First-principles data

W2N3 in P6_3/mcm, no. 193 was studied in r²SCAN, where its mean atomic volume equals 10.8 Å^3/atom. Pt9Si in C2/m, no. 12 was studied in r²SCAN, where its mean atomic volume equals 15.5 Å^3/atom. Within r²SCAN, SrZn2MoN4 in Pc, no. 7 is found to have a mean atomic volume of 14.1 Å^3/atom. Within r²SCAN+rVV10, NiAlSb in F-43m, no. 216 is found to have a mean atomic volume of 17.1 Å^3/atom. Within r²SCAN, Co2ZnSi in P-6m2, no. 187 is found to have a mean atomic volume of 11.5 Å^3/atom. Within r²SCAN, Sc2FePt in Fm-3m, no. 225 is found to have a mean atomic volume of 16.8 Å^3/atom. Within r²SCAN+rVV10, Co2NbMoS6 in C2/m, no. 12 is found to have a mean atomic volume of 16.3 Å^3/atom. Within r²SCAN, Ru3Ir in P6_3/mmc, no. 194 is found to have a mean atomic volume of 13.7 Å^3/atom. Within r²SCAN, Al6ON3 in P1, no. 1 is found to have a mean atomic volume of 12.3 Å^3/atom. Within r²SCAN+rVV10, GeV2Se5 in R-3m, no. 166 is found to have a mean atomic volume of 21.7 Å^3/atom. BiRuTaO7 in P2_1, no. 4 was studied in r²SCAN+rVV10, where its mean atomic volume equals 12.8 Å^3/atom. Within r²SCAN, Cu4ZrO4 in P-1, no. 2 is found to have a mean atomic volume of 11.0 Å^3/atom. Within r²SCAN, BaCaPtAs2 in P6_3mc, no. 186 is found to have a mean atomic volume of 25.9 Å^3/atom. Mn4Cu in I4/mmm, no. 139 was studied in r²SCAN, where its mean atomic volume equals 14.0 Å^3/atom. Within r²SCAN+rVV10, Fe4CoNiPd2Al8 in P4/mmm is found to have a mean atomic volume of 12.5 Å^3/atom. Within r²SCAN+U, MgZn2FeSn2O8 in P222_1, no. 17 is found to have a mean atomic volume of 11.6 Å^3/atom.